Simulation summary

Crystal & System & Functional & Remark & Final-state (screening) part of the O 1s shift (relative to the substrate's own line) [eV] \\
\hline
hydroxylated w-ZnO(0001) with a bridging OH coverage of 5.6 nm⁻² & O atom (in CH3O; bonded to C, and to 3 Zn of the surface) of the adsorbed product of the step OH* + MeOH → OMe* + H2O, coverage 0.92 × 10¹⁴ cm⁻² & r2SCAN ΔSCF on r2SCAN+rVV10 geometries & the slab has an unscreened polarization field; the product may have lower forms & 0.76 \\